Simulation summary

Compound; Symmetry; System; Functional; Remark; Result
TaNb4N5; Amm2; -1.6% biaxial strain in the (001) plane; DFT-LDA; -; mean density of states in a window of roughly ±0.2 eV centred on E_F 0.114 states/eV per atom
K₂TiMoO₆; P4/mmm; -; r2SCAN meta-GGA; -; "unit-cell edge length a 3.906 Å; lattice constant c 7.912 Å; theoretical density 4.374 g/cm3; mean distance to the closest neighbouring atom 2.082 Å; d_min(O–first shell) 1.870 Å; first-shell O bond distance (max.) 2.086 Å"
Ba₂ZrTiO₆; Fm3̄m; (001) biaxial strain, ε = +1.5%; WC; -; electron effective mass m* 0.60 m_0
ZrSi₄GeN₈; I4̄; (001) biaxial strain, ε = +0.8%; r2SCAN meta-GGA; -; electron effective mass m* 0.49 m_0
BAl₂P₃; P3m1; -; DFT (PBEsol); -; theoretical direct gap E_g,dir 1.212 eV
BaTiO₂S; P4/mmm; -; MACE-MPA-0+D3(BJ) (machine-learned potential); -; atomic volume 16.0 Å³ per atom
W₃MoTe₈; Pmm2; -; DFT (PBE); doubtful: it includes the strain energy of another functional's geometry; formation energy per atom -0.01 eV per atom
NaNiZrO₄; Imma; -; PBE+U; -; max. atomic spin moment m_s 1.410 μ_B